Computed values

[PET-OMat-S (machine-learned potential)] ordered W₀.₅Mo₀.₅N (space group P6₃/mmc), ε_[0001] = +1.5%, uniaxial: volume = 10.2 Å³/atom
[PBEsol] ZrSi2O6 (space group C222), -1% uniaxial strain along [010]: energy relative to the unstrained cell = 0.422 meV/atom, uniaxial stress, positive in tension = -0.675 GPa
[PET-MAD-S 1.6 (machine-learned potential)] hcp elemental iron (space group P6₃/mmc), biaxially strained by +1.5% in the (0001) plane, cell otherwise fixed (remark: without LO-TO splitting): highest zone-center phonon frequency = 291 cm-1
[GFN1-xTB (tight binding)] ordered Sn₀.₁₂₅Si₀.₈₇₅ (space group R3m): volume = 23.0 Å³/atom
[LDA] Al2B4N3As3 (space group P3m1): density of states within about 0.4 eV of the Fermi level = 0.284 states/eV per atom
[PBE] MnLa₃Br₃ (space group Pm-3m), NSP calculation: lattice constant a = 6.018 Å, density = 5.420 g/cm³, mean distance to the nearest neighbour = 3.009 Å
[rev-vdW-DF2] GeBi₂Sb₂Te₇ (space group P-3m1) (remark: doubtful: the gap is so narrow that the bands may be inverted): mean electron effective mass = 0.10 m_e
[HSE06@PBE] AlB₃N₃P (space group Pmm2), external pressure of 3 GPa: computed smallest direct gap = 2.022 eV
[PBE] GaIn₅S₆, 2D sheet (remark: doubtful): electron affinity = 4.41 eV
[r2SCAN] TaTiGe₂Si₂ (space group F222): volume = 15.1 Å³/atom
[PBEsol] CsLiZnF4 (space group P4/mmm), at 6 GPa: mean electron effective mass = 0.53 m_e
[PBE] ScHF2 (space group P4/mmm): volume = 16.1 Å³/atom
[PBE+U] Cr₃La₂Na₂O₁₀ (space group Immm): largest spin moment on one atom = 2.320 μB
[PBE] As (space group Im-3m), at 0.5 GPa: lattice constant a = 3.356 Å, density = 6.584 g/cm³, mean distance to the nearest neighbour = 2.906 Å, mean distance from the As site to its 8 nearest neighbours = 2.906 Å; vs lab value: As (A7, R-3m) at ambient pressure: density = 5.72 g/cm³ (298 K)
[r2SCAN+rVV10] D022 TaAl3 (space group I4/mmm): density of states within about 0.2 eV of the Fermi level = 0.134 states/eV per atom
[PBEsol] MgB₂TiO₆ (space group R-3): lowest optical phonon at the zone centre (negative if imaginary) = 234.1 cm⁻¹, mean electronic relative permittivity = 4.304, long-wavelength refractive index (mean over directions) = 2.075, birefringence (extraordinary less ordinary index) = -0.219